ordered CdSe0.5Te0.5 (No. 156) was studied in LDA, where its mean atomic volume equals 30 A^3/atom.

IrBaGe3 (No. 107) was studied in r2SCAN, where its density of states N(E) averaged over approximately E_F ± 0.2 eV equals 0.352 states/eV per atom, its intraband plasma frequency ω_p (isotropic average) equals 3.912 eV, its bare in-plane plasma frequency ω_p,ab equals 3.613 eV, its Drude plasma energy ħω_p along the c axis equals 4.450 eV, its direction-averaged resistivity scaling figure of merit (ρ_0λ) equals 20.75 10⁻¹⁶ Ω m² and its resistivity–mean free path product in the basal plane equals 25.06 10⁻¹⁶ Ω m².

PtSnTiSe6 (No. 8) was studied in r2SCAN (remark: doubtful: it includes the strain energy of another functional's geometry), where its formation energy from the elements equals -0.7 eV/atom.

SnSc2GeO7 (No. 8) was studied in MACE-MPA-0 (machine-learned potential), where its mean atomic volume equals 14 A^3/atom.

CoIrW2 (No. 139) was studied in LDA, where its mean atomic volume equals 14 A^3/atom.

Within CHGNet 0.3.0 (machine-learned potential), Ba6InGaO10 (I-42m) (-1.5% biaxial strain in the (001) plane) is found to have an energy relative to the unstrained structure of 2.060 meV per atom and an average in-plane stress (tensile positive) of -1.138 GPa.

Within rev-vdW-DF2, AlGa3NSb3 (No. 25) is found to have a density of states N(E) averaged over approximately E_F ± 0.2 eV of 0.228 states/eV per atom.

Within r2SCAN, SnInLiTe3Se (No. 1) is found to have an orientationally averaged effective hole mass (harmonic average) of 0.359 m_e.

Ag8Cr (No. 139) was studied in PBEsol, where its polycrystalline transverse sound velocity equals 1.867 km s⁻¹ and its θ_D from the mean sound velocity equals 245.7 K.

Within r2SCAN, L12 Ru3Nb is found to have a density of states N(E) averaged over approximately E_F ± 0.2 eV of 1.051 states/eV per atom and a mean Fermi velocity ⟨v_F⟩ of 5.158 10⁵ m/s.

Within MACE-MPA-0 (machine-learned potential), Mg3Cu3S4Te2 (P3m1) is found to have a compression modulus of 44 GPa.

V2TaCN2 (No. 8) was studied in PBEsol, where its density of states N(E) averaged over approximately E_F ± 0.2 eV equals 0.601 states/eV per atom, its G_H equals 208.9 GPa, its VRH Young's modulus equals 518.0 GPa, its intraband plasma frequency ω_p (isotropic average) equals 3.330 eV, its direction-averaged resistivity scaling figure of merit (ρ_0λ) equals 12.17 10⁻¹⁶ Ω m² and its Poisson's ratio from the Hill-averaged bulk and shear moduli equals 0.240.

ordered In0.25Al0.75P0.75Sb0.25 (No. 25) was studied in r2SCAN, where its mean atomic volume equals 24 A^3/atom.

Within HSE06, Ti6BP2 (P-62m) (remark: without LO-TO splitting) is found to have a highest optical phonon frequency at Γ of 625 cm^-1.

Within r2SCAN, PdTa2 (No. 139) is found to have a volumetric mass density of 15.46 g/cm^3, a nearest-neighbor distance averaged over all atoms of 2.812 Å, a length of lattice vector a of 2.812 Å, a c lattice constant of 12.73 Å and a mean bond length between the Ta site and its 14 nearest neighbours of 3.045 Å.

Within PBEsol, AgPdSc (No. 63) (sheared by +1.5% between the [010] and [100] axes) is found to have a lowest q = 0 optical phonon frequency ν_opt (minus sign if imaginary) of 60.18 cm^-1.

ordered In0.2Ga0.4Al0.4P (No. 119) was studied in PET-OMat-S (machine-learned potential), where its G_H equals 43.83 GPa, its VRH Young's modulus equals 110.0 GPa, its single-crystal elastic constant C11 equals 141.0 GPa, its single-crystal elastic constant C12 equals 28.63 GPa, its single-crystal elastic constant C13 equals 54.45 GPa and its single-crystal elastic constant C33 equals 115.2 GPa.

Within HSE06, Ba6Se3TeS2 (No. 12) (-3% isotropic strain within the (001) plane) is found to have a theoretical minimum vertical band gap of 2.521 eV.

Within BEEF-vdW, ordered Mg0.4Cd0.2Zn0.4O (No. 166) (under uniaxial strain of +1.5% in the [1-100] direction) is found to have a mean atomic volume of 11 A^3/atom.

Within PBEsol, Nb2TaSb3 (No. 109) is found to have a mean atomic volume of 21 A^3/atom.

Within r2SCAN+rVV10, ReFeNb10 (No. 139) is found to have a net magnetization of 0.0 Bohr magnetons per atom.

In2Hg2Sr (No. 139) was studied in PET-OMAD-S (machine-learned potential) (remark: without LO-TO splitting), where its highest optical phonon frequency at Γ equals 128 cm^-1.

Within LAK, Al2Ga2N3Sb (No. 35) is found to have a density of states N(E) averaged over approximately E_F ± 0.2 eV of 0.281 states/eV per atom.

Within r2SCAN, AgAuYCa (No. 216) is found to have a density of states N(E) averaged over approximately E_F ± 0.2 eV of 0.654 states/eV per atom, a mean Fermi velocity ⟨v_F⟩ of 6.077 10⁵ m/s, an intraband plasma frequency ω_p (isotropic average) of 5.631 eV and a direction-averaged resistivity scaling figure of merit (ρ_0λ) of 10.37 10⁻¹⁶ Ω m².